{"compound": "orthorhombic ZnGeN2", "space_group": "Pna21", "system": "-1% uniaxial strain along [100]", "method": "PET-MAD-S 1.6 (machine-learned potential)", "strain energy Es [meV/atom]": 0.979, "σ (uniaxial, tension positive) [GPa]": -2.747}
{"compound": "cubic Li2O (lithium oxide)", "space_group": "Fm-3m", "system": "+1% strain along [001], no Poisson relaxation", "method": "WC", "strain energy Es [meV/atom]": 0.455, "σ (uniaxial, tension positive) [GPa]": 1.985}
{"compound": "cubic BaSnF6 (barium hexafluorostannate)", "space_group": "Fm-3m", "system": "(001)-plane biaxial strain: +1.6%, cell clamped out of plane", "method": "PBEsol+D3", "strain energy Es [meV/atom]": 4.403, "direction-averaged in-plane stress σip (positive for tension) [GPa]": 1.765}
{"compound": "cubic Ba4PoTe3", "space_group": "Pm-3m", "system": "under biaxial strain of +0.8% in the (001) plane", "method": "PET-MAD-S 1.6 (machine-learned potential)", "strain energy Es [meV/atom]": 1.334, "direction-averaged in-plane stress σip (positive for tension) [GPa]": 0.597}